DFT results

Crystal, System, Functional, "d(Si-O) of the new bond, product [Å]", "d(H-O) of the new bond, product [Å]"
α-cristobalite SiO2(101) with 4.9 single silanols per nm², "reaction O-Si(nPr)Cl2* + H2O → O-Si(nPr)Cl(OH)* + HCl (co-reactant's ligand exchange; following O-H* + Si(nPr)Cl3 → O-Si(nPr)Cl2* + HCl; the grafted Si is bonded to one O of the surface), 1.63 nm² cell", r2SCAN+rVV10, 1.63, 0.97